1. RhF<sub>6</sub>/RhSi(011) (MnP-type, b < a < c setting, Si-terminated) with 10.1 F/nm² preadsorbed, cell cross-section 1.58 nm^2: optB88-vdW//rev-vdW-DF2 (remark: the same calculation in rev-vdW-DF2 missed its lab check on clean surfaces; the surface itself rearranges; it may split as it lands; the layer has a lower arrangement that the search missed; may include a further rebuilding of the surface) adsorbate binding energy (negative = attractive) -5.96 eV
2. monoclinic ZrO<sub>2</sub> (P2<sub>1</sub>/c, No. 14), Nb–F defect pair (Nb<sub>Zr</sub>–F<sub>i</sub>), charge +1, spin 1/2, about C1 symmetry, nucleus: Zr with 7 O at 2.05 to 2.28 Å, 4.27 Å from the atom with the most spin: r2SCAN on HSE06 geometries (remark: a lower, rearranged state exists) e²qQ/h (⁹¹Zr) -27.2 MHz, spin density integrated over the atom's Voronoi cell 0.005 electrons
3. 2H-WS2 (P63/mmc), vacancy of W, net spin 2 μB at charge -2 and 1 μB at charge -3: HISS (remark: the spin is unsure; an unsure charge correction) total mass-weighted distortion ΔQ (-2/-3) 1.03 amu^½ Å, maximum displacement of any atom between the q = -2 and q = -3 geometries 0.04 Å
4. β-Ga<sub>2</sub>O<sub>3</sub>, substitutional Na on the Ga site, 6-coordinate Ga site, mean Ga–O bond length 2.00 Å, spin-only moments 0 μB (charge 0) and 1 μB (charge -1): HISS (remark: a lower electronic state was found; such values missed their lab check) structural relaxation energy of the q = 0 state from the atomic positions of the q = -1 state 3.24 eV